Simulation summary

Within r²SCAN+D3(BJ), rock-salt NTi in Fm-3m (+1.5% biaxial strain parallel to (001)) is found to have a calculated band gap of 0.00 eV. Experiment gives unstrained NTi (rock-salt (B1), Fm-3m) a band gap of 0 eV (a metal, no gap).
Within r²SCAN+D3(BJ)-ATM, AgFO4SZn in C2/c is found to have a calculated band gap of 3.13 eV.
Within GW (G0W0 from PBEsol), α-O3SiSr (+2.4% biaxial strain parallel to (001)) is found to have a calculated band gap of 6.94 eV.
ordered WSe1.25S0.25Te0.5 in P1 was studied in DD-r²SCANH, where its calculated band gap equals 1.35 eV.